{"compound": "Mn3Cr3O8", "space_group": "C2/m", "method": "r2SCAN+U", "effective mass of electrons [mₑ]": 2.00}